Calculated properties

* sinoite (Si2N2O), P replacing Si, charge 0, spin 1/2, about C1 symmetry, nucleus: N with 1 P at 1.70 Å and 2 Si at 1.73 to 1.75 Å, 1.7 Å from the atom with the most spin: PBEsol on HSE06 geometries (remark: this charge is never the stable one) isotropic ¹⁴N hfcc 26.8 MHz, ¹⁴N anisotropic hyperfine constant b (A∥ = a + 2b) 1.90 MHz, ¹⁴N nuclear quadrupole coupling constant -2.84 MHz, site spin magnetisation (Voronoi-cell integration) 0.048 electrons
* gas-phase ion-pair formation e⁻ + As(SiMe3)Cl2 → As(SiMe3)Cl⁺ (rearranged) + Cl⁻ + e⁻: r2SCAN-D4//ωB97X-D3(BJ) (remark: not checked against measurements) thermochemical threshold E_th(0 K) 7.51 eV
* the gas-phase oxidative addition Co(CH2CHCH2)(CO)2 + H2O → CoH(CH2CHCH2)(OH)(CO)2: PBE0-D3(BJ)//ωB97X-D3(BJ) (remark: the same calculation in ωB97M-V missed its lab check on activation energies) enthalpy of the singlet transition state relative to the separated reactants at 298 K 154.6 kJ/mol
* pristine Au(111), ordered monolayer of the alkyne C20H38 (R-C≡CH → RCC* + ½ H2, R = octadecyl): BEEF-vdW on rev-vdW-DF2 geometries (remark: not checked against measurements; without the herringbone reconstruction; a small difference, which magnifies errors) reaction energy per additional molecule as coverage goes from 3.92 to 4.58 nm⁻² (negative if favourable) -1.3 eV, reaction energy per additional molecule as coverage goes from 4.58 to 5.49 nm⁻² (negative if favourable) -0.5 eV
* dissociation of adsorbed CH2CHCH into adsorbed CHCHCH and H on Mo(110): harmonic transition-state theory on rev-vdW-DF2 (remark: this method missed its lab check on barriers) log10 k_fwd (s⁻¹) at 200 °C 10.3, log10 k_fwd (s⁻¹) at 300 °C 10.8, log10 k_fwd (s⁻¹) at 400 °C 11.2, log10 k_b (s⁻¹ per site, unit coverages) at 300 °C 5.6
* RhAl (No. 221), V_Al–Cl complex, 8 Rh and 6 Al around the chlorine atom: DFT-r2SCAN (remark: rough, from a coarse k-mesh) V_rel 7.2 Å³
* lithium–calcium neutral-atom pair in isolation, lowest-energy spin-unrestricted solution found: scalar-relativistic Hartree-Fock (remark: unlike r2SCAN's) net number of unpaired spins at a separation of 1.6 Å 1
* dried amorphous SiO2, with strained, exposed Si and 1.4 free OH per nm², band of the antisymmetric Si-O stretch of O bonded to two Si (one mode per cell) at the reacting site after the step O-H* + SiMe3(NMe2) → O-SiMe3* + HNMe2, 1.5 nm² cell: r2SCAN+rVV10 (remark: one small patch, and a learned potential made the glass; the product may have lower forms) average length of the stretching bonds 1.616 Å, k_∥ (Cartesian, interatomic, along the bond) 26.7 eV/Å²
* NF3 adsorbate on 4H-SiC(0001) with a complete Si–H termination layer, intact molecule, surface coverage 1.02 nm^-2: r2SCAN+rVV10 substrate deformation energy E_def,sub 0.00 eV, deformation energy of the adsorbate 0.00 eV, adsorbate-surface interaction energy relative to the deformed fragments -0.13 eV, nonlocal vdW term of the adsorption energy -0.11 eV, ΔE_ZPE on adsorption 0.01 eV, highest harmonic wavenumber of the adsorbate 1045 cm^-1
* CH on Te's site in free-standing monolayer GaTe: dielectric-dependent range-separated hybrid r2SCAN (remark: the defect holds the carrier little better than the perfect sheet does; a charge is only barely stable; such values missed their lab check) E(+/0) - E_VBM 0.19 eV, E_CBM - E(+/0) 2.65 eV, vacuum-aligned ε(+1/0) -5.90 eV
* heavily antimony-doped silicon (Fd-3m, 3.12% of sites substituted, 1.5×10²¹ cm⁻³), periodic dopants in the neutral charge state, lattice vectors of the r2SCAN-relaxed undoped host, spin-orbit effects omitted: DFT-r2SCAN (remark: the same calculation in HSE06 missed its lab check) theoretical shift in band-gap energy when the undoped host is given as many electrons, balanced by a uniform positive background charge -0.016 eV, m*_opt (undoped host + jellium, same electron concentration) 0.368 m_e, Drude plasma frequency of the pristine host with the same electron concentration and a uniform compensating background 2.41 eV
* oxygen vacancy (V_O) in amorphous indium gallium oxide with In:Ga = 1:5, N = 180 atoms, sample 1: HISS + transition-state theory with r2SCAN prefactors (remark: a learned potential made the glass; not checked against measurements) log₁₀ D_eff (cm² s⁻¹) at 100 °C, accounting for trapping in charge state 0, with the Fermi level at the conduction-band minimum -32.2, log₁₀ D_eff (cm² s⁻¹) at 200 °C, accounting for trapping in charge state 0, with the Fermi level at the conduction-band minimum -25.6, log₁₀ D_eff (cm² s⁻¹) at 300 °C, accounting for trapping in charge state 0, with the Fermi level at the conduction-band minimum -21.3, log₁₀ D_eff (cm² s⁻¹) at 400 °C, accounting for trapping in charge state 0, with the Fermi level at the conduction-band minimum -18.3
* monoclinic HfO2 (P21/c), Zr on Hf's site, net spin 0 μB at charge 0 and 1 μB at charge -1: DD-r2SCAN (remark: from an extrapolated curve; such values missed their lab check) relaxation energy in charge state -1, from the equilibrium geometry of charge state 0 0.81 eV, dimensionless Huang–Rhys coupling constant S for the defect relaxing in charge state -1 from its charge 0 geometry 17
* non-crystalline In–Ga–Zn oxide with [In]:[Ga]:[Zn] = 3:1:1, In atom (bonded to 6 O; 3.69 Å from the defect) at an O vacancy holding one H (charge +1; as H on metal; the missing O was bonded to 3 In; nearest metals In at 2.0 Å, In at 2.1 Å, In at 2.2 Å, In at 3.2 Å and Ga at 3.6 Å): LAK on r2SCAN geometries (remark: such values missed their lab check, which had only other elements; a learned potential made the glass) ¹¹⁵In NMR quadrupolar coupling parameter C_Q -286 MHz
* ZnInGaO4 (R3m), Se on O's site, on the 3a site with 1 Ga + 3 Zn neighbours at a mean 1.98 Å: G0W0 from r2SCAN + r2SCAN relaxation energies (remark: a lower state may be missing; the host's gap may be too narrow; not converged with the cell's size; not checked against measurements) E(2+/+) - E_VBM 1.44 eV, E(+/0) - E_VBM 1.20 eV
* gas-phase dissociative electron attachment e⁻ + SiF3(dmae) → SiF2(dmae)⁻ (rearranged) + F, dmae: 2-dimethylaminoethoxo: r2SCAN-D4//ωB97X-D3(BJ) (remark: not checked against measurements) thermochemical threshold E_th(0 K) 5.24 eV